First-principles data

compound  space group  case  functional  remark  result
diamond (carbon)  -  Sn-vacancy complex (SnC–VC), charge 0, spin 1, about D3d symmetry, nucleus: C with 4 C at 1.51 to 1.56 Å, 1.51 Å from the atom with the most spin, mean of 12 alike  DD-PBE0 on HSE06 geometries  -  isotropic HFCC for ¹³C -4.03 MHz; ¹³C anisotropic hyperfine parameter b (A∥ = a + 2b) 0.68 MHz; Voronoi spin population of the atom 0.005 electrons
alpha-alumina  R-3c, no. 167  C–Ga defect pair (CO–GaAl), charge -1, spin 1/2, about C1 symmetry, nucleus: C with 1 Ga at 1.86 Å and 3 Al at 1.89 to 1.98 Å, part of the defect and with the most spin  r2SCAN on HSE06 geometries  in a test radical the isotropic part was over 25% off the all-electron value  isotropic HFCC for ¹³C 92.6 MHz; ¹³C anisotropic hyperfine parameter b (A∥ = a + 2b) 67.2 MHz
3C-SiC  F-43m  C on Si's site next to C on Si's site, 3C polytype, charge +1, spin 1/2, about Cs symmetry, nucleus: C with 4 C at 1.57 to 1.67 Å, part of the defect, 1.57 Å from the atom with the most spin  r2SCAN on HSE06 geometries  in a test radical the isotropic part was over 25% off the all-electron value  isotropic HFCC for ¹³C -22.5 MHz; ¹³C anisotropic hyperfine parameter b (A∥ = a + 2b) 0.65 MHz
zinc-blende gallium arsenide  F-43m, no. 216  C–vacancy defect pair (CAs–VAs), charge -1, spin 1/2, about C1 symmetry, nucleus: C with 4 Ga at 1.98 to 2.07 Å, part of the defect, 4.67 Å from the atom with the most spin  r2SCAN on HSE06 geometries  this charge is never the stable one; in a test radical the isotropic part was over 25% off the all-electron value  isotropic HFCC for ¹³C 0.21 MHz; ¹³C anisotropic hyperfine parameter b (A∥ = a + 2b) 0.33 MHz
beta-silicon nitride  -  C–Ti defect pair (CSi–TiSi), charge -1, spin 1/2, about Cs symmetry, nucleus: C with 3 N at 1.34 to 1.41 Å, part of the defect, 2.92 Å from the atom with the most spin  PBEsol on HSE06 geometries  -  isotropic HFCC for ¹³C 18.6 MHz; ¹³C anisotropic hyperfine parameter b (A∥ = a + 2b) -3.82 MHz; Voronoi spin population of the atom 0.063 electrons
baddeleyite (zirconia)  -  C–Nb defect pair (CO–NbZr), charge 0, spin 1/2, on the O site with 4 Zr at a mean 2.21 Å, about C1 symmetry, nucleus: C with 1 Nb at 2.01 Å and 3 Zr at 2.27 to 2.38 Å, part of the defect and with the most spin  DD-PBE0 on HSE06 geometries  this charge is never the stable one  isotropic HFCC for ¹³C 30.2 MHz; ¹³C anisotropic hyperfine parameter b (A∥ = a + 2b) 56.4 MHz; Voronoi spin population of the atom 0.688 electrons
diamond cubic silicon  Fd-3m, no. 227  C–In defect pair (CSi–InSi), charge 0, spin 1/2, about Cs symmetry, nucleus: C with 3 Si at 1.94 to 1.95 Å and 1 In at 2.31 Å, part of the defect, 4.17 Å from the atom with the most spin  PBEsol on HSE06 geometries  the cell is far too small for this state  isotropic HFCC for ¹³C -0.01 MHz; ¹³C anisotropic hyperfine parameter b (A∥ = a + 2b) 1.03 MHz; Voronoi spin population of the atom 0.008 electrons